DFT results

A15 V3Pb (Pm-3n) by PBEsol (remark: doubtful: it includes the strain energy of another functional's geometry) → E_f 0.34 eV per atom
Ru2PtNiAl4 (R-3m) by PBEsol → density of electronic states g(E) within roughly 0.2 eV on either side of the Fermi level 0.377 states/eV per atom